Computed values

| Formula | Method | Remark | Result |
|---|---|---|---|
| GaP/AlAs0.25P0.75 on GaP(001) | HSE06 + spin-orbit coupling | - | CBO (AlAs0.25P0.75 relative to GaP) -0.607 eV; VBO (GaP relative to AlAs0.25P0.75) 0.364 eV; calculated energy gap of GaP 2.218 eV; calculated energy gap of AlAs0.25P0.75 1.975 eV |
| P6_3/mmc Mg(10-10) on top of P4/mmm K2PtCl4(100) | r2SCAN+rVV10 | this method failed a lab check: work of separation | work of separation 0.25 J/m2 |
| LaPb3 on top of Ge(111) | r²SCAN | - | interfacial energy 0.10 J/m2 |
| Fd-3m MgCu2(110) on top of I-42d AgAlTe2(101) | r2SCAN+rVV10 | this method failed a lab check: work of separation | work of separation 1.58 J/m2 |
| P6_3/mmc CrSb(0001) on top of Pm-3m PdCu3(110) | r2SCAN+rVV10 | - | work of separation 3.23 J/m2; shortest interatomic distance across the interface 2.51 angstrom; ΔΦ (CrSb relative to PdCu3) -1.01 eV |
| Cmcm ZrGe2(010) on top of P4/mmm FePt(001) | r2SCAN+rVV10 | - | work of separation 4.48 J/m2; shortest interatomic distance across the interface 2.54 angstrom; ΔΦ (ZrGe2 relative to FePt) -0.24 eV |
| MoSi2 on top of Si(110), with interfacial W | r²SCAN | - | interfacial energy 1.44 J/m2 |
| Re(0001)–SrMoO3(110) interface | r2SCAN+rVV10 | - | work of separation 2.46 J/m2; work of adhesion (limited to the metal's work of cohesion) 2.46 J/m2; contact angle 103 °; metal–substrate distance 1.37 angstrom |
| CoGa3 on top of AlSb(110) | r²SCAN | - | interfacial energy 0.79 J/m2 |
| Cmce CoGe2(110) on F-43m CdS(100) | r2SCAN+rVV10 | this method failed a lab check: work of separation | work of separation 1.50 J/m2 |
| TiNi2Ga on top of AlN(0001) | r²SCAN | - | interfacial energy 2.11 J/m2 |
| Fd-3m ZnFe2O4(100)/F-43m InAs(100) junction | r2SCAN+rVV10 with HSE06 band edges | - | VBO (ZnFe2O4 relative to InAs) -1.62 eV; CBO (ZnFe2O4 relative to InAs) 0.98 eV |